According to GGA-PBEsol, Ti2Ir3CuSi4 (space group P-4m2) has a N(E) within ~0.2 eV of E_F of 0.674 states/eV per atom, a G_H of 36.14 GPa, a Hill Young's modulus E_H of 101.9 GPa, an elastic stiffness constant C11 of 195.7 GPa, an elastic stiffness constant C12 of 184.3 GPa and an elastic stiffness constant C13 of 155.3 GPa.
At the r²SCAN level, ZrNb3Si2 (space group Fmm2) shows a N(E) within ~0.2 eV of E_F of 0.626 states/eV per atom.
At the HSE level, Ta5W4Ru (space group P4/mmm) shows a N(E) within ~0.2 eV of E_F of 0.431 states/eV per atom.
According to HSE, face-centered cubic Al (+2.25% shear strain between [001] and [110]) has a N(E) within ~0.2 eV of E_F of 0.345 states/eV per atom and an average v_F of 15.98 10⁵ m/s.
According to GGA-PBEsol, Cd3Y3AgCuZn (space group P-6) has a N(E) within ~0.2 eV of E_F of 0.752 states/eV per atom.
At the r²SCAN level, BaMgCu5P2 (space group P4/mmm) (on the lattice of BaMgNi5P2) (remark: doubtful) shows a N(E) within ~0.2 eV of E_F of 0.223 states/eV per atom.
At the HSE level, Sc5RhPd4 (space group P4/mmm) (+2% biaxial strain in the (100) plane) shows a N(E) within ~0.2 eV of E_F of 0.389 states/eV per atom.
According to LDA, TiTaMo4 (space group Cmmm) has a N(E) within ~0.2 eV of E_F of 0.581 states/eV per atom.
According to rSCAN, Ni3Au3Sn2 (space group Pm) (+1.6% biaxial strain in the (001) plane) (remark: doubtful: the cells may differ in a second way, such as a distortion that only some of them made, so their differences needn't come from the stated change) has a N(E) within ~0.2 eV of E_F of 0.498 states/eV per atom.
At the GGA-PBEsol level, Ti2Mo2CN (space group Imm2) (-1.5% biaxial strain in the (100) plane) shows a N(E) within ~0.2 eV of E_F of 0.890 states/eV per atom, an energy relative to the unstrained structure of 6.436 meV atom⁻¹ and an average in-plane stress (tensile positive) of -5.135 GPa.
At the optB88-vdW level, Zr2Si (space group I4/mcm) (+1.5% uniaxial strain along [001]) shows a N(E) within ~0.2 eV of E_F of 0.590 states/eV per atom.
According to r²SCAN+rVV10, TaPt2Al5 (space group I4/mmm) (on the lattice of TaNi2Al5) has a N(E) within ~0.2 eV of E_F of 0.368 states/eV per atom.
According to GGA-PBEsol, Pt3TeSe3S2 (space group Cm) (-3% biaxial strain in the (010) plane) has a N(E) within ~0.2 eV of E_F of 0.232 states/eV per atom, an energy relative to the unstrained structure of 14.82 meV atom⁻¹ and an average in-plane stress (tensile positive) of -3.916 GPa.
According to vdW-DF-cx, Nb2PtNi3 (space group Pmm2) has a N(E) within ~0.2 eV of E_F of 0.710 states/eV per atom.
At the r²SCAN+rVV10 level, Pt2MoS4Se2 (space group P-6m2) shows a N(E) within ~0.2 eV of E_F of 0.414 states/eV per atom.
At the r²SCAN level, Hg3SnSe3Te (space group Amm2) shows a N(E) within ~0.2 eV of E_F of 0.258 states/eV per atom.